Simulation summary

Calculations on an O atom (bonded to 3 In; to 3 In and 1 Zn without the defect; 1.83 Å from the defect) at an O vacancy (charge +2; the missing O was bonded to 3 In; nearest metals In at 2.1 Å, In at 2.2 Å, In at 2.3 Å, In at 3.2 Å and In at 3.3 Å) in amorphous In-Ga-Zn-O (In:Ga:Zn = 3:1:1) with r2SCAN (remark: such values missed their lab check; a learned potential made the glass; the sign means little, as η is near 1) yield a quadrupole coupling C_Q of ¹⁷O of -4.07 MHz and a field-gradient asymmetry η of 0.98.